We ran rev-vdW-DF2 on the reaction SiCl2I2* → SiClI2* + Cl* on Mo/Si-terminated tetragonal MoSi2(110) and found that its silicon-chlorine distance in the activated complex (bond being broken) is 3.65 angstrom, its imaginary frequency of the transition state (magnitude, rigid slab) is 25 cm-1, its net atomic Bader charges summed over the adsorbate in the transition state is -0.88 e and its ZPE difference between transition state and initial state is -0.01 eV. We ran ωB97M-V//ωB97X-D3(BJ) on the electron-impact fragmentation of TiF4(AsH3) gas into the cation TiF3(AsH3)⁺ and the atomic anion F⁻ (remark: not checked against measurements) and found that its thermochemical threshold at 0 K is 9.53 eV. We ran r²SCAN+rVV10//rev-vdW-DF2 on solid C8H28N8Si (SMILES CN(C)N[Si](NN(C)C)(NN(C)C)NN(C)C) (molecular crystal, space group P2/c, 4 formula units per primitive cell) (remark: the same calculation in rev-vdW-DF2 missed its lab check on differences between like compounds) and found that its static-lattice sublimation energy is 133.7 kJ/mol and its Δ_subH at 298 K (approximated by static Δ_subE − 2RT) is 128.7 kJ/mol. We ran HSE06 on Hf0.5Zr0.5O2 (polar orthorhombic, Pca2_1) co-doped with Y on 6.25% and Sc on 6.25% of cation sites, with charge-compensating vacancies on 3.12% of the O sublattice (stress-free, one quasi-random Hf14Zr14Y2Sc2O62 cell) (remark: the polar phase is strongly distorted) and found that its orientationally averaged static dielectric constant, clamped cell is 33.7, its static dielectric constant along the long a axis at fixed strain is 20.1, its ε_b at fixed strain (static) is 26.6 and its ε_c at fixed strain (static, polar axis) is 54.4. We ran r2SCAN on wurtzite-structure ZnO with 41.7% of its cation sites occupied by Mg (stress-free, one quasi-random Zn28Mg20O48 cell, single domain) (remark: not checked against measurements) and found that its stress-form piezoelectric constant (e33) is 1.43 C/m2, its stress-form piezoelectric constant (e31) is -0.63 C/m2, its stress-form piezoelectric constant (e15) is -0.45 C/m2 and its e31,eff of a substrate-clamped thin film is -1.42 C/m2. We ran r²SCAN ΔSCF on r²SCAN+rVV10 geometries on an O atom (bonded to H and C, and to Zr of the surface; donating an H bond to O) of intact adsorbed EtOH on hydroxylated monoclinic ZrO2 (-111) facet with 4.5 μ-OH groups per nm² (coverage 0.75 per nm²) (remark: its lab check passed, but had no case like this; a bond of the surface opens) and found that its O 1s core-level binding energy (CLBE, from the surface's pre-adsorption vacuum level, aligned to one measured peak) is 537.20 eV, its oxygen 1s core-electron binding energy shift (ΔCEBE) from the same level in the substrate is 2.54 eV, its initial-state component of the O 1s binding energy shift with respect to the substrate line is 1.33 eV and its final-state relaxation term in BE(O 1s) − BE(substrate O 1s) is 1.21 eV. We ran RPBE on substitutional Ir on the Al site at the 52.2° Σ75 (3 -4 0)/(2 -11 10) asymmetric grain boundary in CsCl-type IrAl (lowest arrangement found, 5.95 antisite atoms per nm²) (remark: not checked against measurements) and found that its per-antisite average segregation energy relative to a bulk IrAl substitutional site (negative values favour segregation) is -1.46 eV. We ran HISS on interstitial O in amorphous InGaZnO4 of low density (5.53 g/cm³) (at a site where it rests at charge 0 as a peroxide ion, with O bonded to Zn at 1.96 Å, In at 2.13 Å, and O bonded to In at 2.18 Å, In at 2.24 Å, In at 2.33 Å, Fermi level at the conduction band minimum, against ½O2) (remark: a learned potential made the glass; not checked against measurements, and a related check on crystals missed; a single hole may be bound too weakly; one site in one model; includes a lasting rearrangement of the glass) and found that its energy of formation for charge state -1 is 0.42 eV. When a Ga atom (bonded to 4 O; 2.90 Å from the defect) at interstitial H (charge +1; as a hydroxyl; nearest metals Ga at 2.4 Å, Zn at 2.5 Å, Zn at 2.6 Å, Zn at 2.8 Å and Ga at 2.9 Å) in In-Ga-Zn oxide (amorphous, 1:1:2 metal atomic ratio) is calculated with r2SCAN (remark: such values missed their lab check; a learned potential made the glass), the C_Q (e²qQ/h) of ⁷¹Ga is 16.6 MHz and the quadrupolar asymmetry parameter η_Q is 0.26. When the reaction O-H* + Hf(MeCp)2Me(OMe) → O-Hf(MeCp)2(OMe)* + CH4 (Hf(MeCp)2Me(OMe) = methoxo(methyl)bis(methylcyclopentadienyl)hafnium) at a full inhibitor layer of (dimethylamino)trimethylsilane (bound by SiMe3(NMe2) + H* → SiC3H9* + C2H7N; 2.5 per nm²) on amorphous HfO2 with 6.7 OH per 100 Å² of surface (1.19 nm² cell) is calculated with optB88-vdW//r²SCAN+rVV10 (remark: not checked against measurements; a spectator ligand has slipped on or left its metal; one patch of a glass that a learned potential made), the energy of the transition state with respect to the separated reactants is 1.44 eV, the reaction barrier from the adsorbed state is 2.53 eV and the ΔE_TS, inhibited minus uninhibited surface, each at its best site is 2.09 eV. We ran CCSD(T)//ωB97X-D3(BJ) on cleavage of the AlH(OSiH3)–H bond in gas-phase AlH2(OSiH3) (remark: not checked against measurements) and found that its bond dissociation energy at 0 K is 3.60 eV. When breakdown of CH2CH already adsorbed on molybdenum (111) into CH2* and CH* is calculated with harmonic transition-state theory on RPBE//rev-vdW-DF2, the base-10 logarithm of the forward reaction rate constant in s⁻¹ at 200 °C is 5.0, the base-10 logarithm of the forward reaction rate constant in s⁻¹ at 300 °C is 6.5, the base-10 logarithm of the forward reaction rate constant in s⁻¹ at 400 °C is 7.5 and the log10 of the backward rate constant in site⁻¹ s⁻¹ at 300 °C and unit coverages is 4.1.